First-principles data

- B2 InY (Pm-3m): r²SCAN ν_VRH 0.332
- spinel In2MgO4: LDA ν_VRH 0.319, polycrystalline longitudinal sound velocity 6.224 km s⁻¹, transverse wave speed cT in a polycrystalline solid 3.207 km s⁻¹, elastic Debye temperature θD 461.8 K
- bcc Li: r²SCAN+D3(BJ) ν_VRH 0.361 [lab value: Poisson's ratio 0.36 (bcc, polycrystal, derived from measured elastic moduli)]
- cubic MoO3 (Pm-3m): GGA-PBEsol ν_VRH 0.278, polycrystalline longitudinal sound velocity 9.332 km s⁻¹, transverse wave speed cT in a polycrystalline solid 5.178 km s⁻¹, elastic Debye temperature θD 719.5 K [lab value: MoO3 (Pnma): Debye temperature 340 K (calorimetric, specific heat)]
- AlAs: GGA-PBE ν_VRH 0.253, polycrystalline longitudinal sound velocity 5.789 km s⁻¹, transverse wave speed cT in a polycrystalline solid 3.329 km s⁻¹, elastic Debye temperature θD 384.0 K [lab value: Poisson's ratio 0.27, longitudinal speed of sound 5.7 km/s (approximate, derived from GaAs/AlAs superlattice line frequencies with elastic model, along growth axis, Raman folded acoustic phonons), Debye temperature 416 K (single crystal)]
- L12 AlNi3: GGA-PBE ν_VRH 0.295, polycrystalline longitudinal sound velocity 6.296 km s⁻¹, transverse wave speed cT in a polycrystalline solid 3.397 km s⁻¹, elastic Debye temperature θD 502.5 K [lab value: Poisson's ratio 0.305 (polycrystal, 298 K), Debye temperature 360 K (X-ray diffraction)]
- cubic In4P3Sb (P-43m): r²SCAN ν_VRH 0.285, Vickers hardness predicted by an empirical model 4.601 GPa, polycrystalline longitudinal sound velocity 4.497 km s⁻¹, transverse wave speed cT in a polycrystalline solid 2.466 km s⁻¹, elastic Debye temperature θD 269.8 K
- Au: GGA-PBE ν_VRH 0.420, polycrystalline longitudinal sound velocity 3.071 km s⁻¹, transverse wave speed cT in a polycrystalline solid 1.138 km s⁻¹, elastic Debye temperature θD 146.8 K [lab value: Poisson's ratio 0.42 (fcc), longitudinal speed of sound 3.24 km/s (approximate), transverse speed of sound 1.2 km/s (approximate), Debye temperature 165 K (low-temperature value)]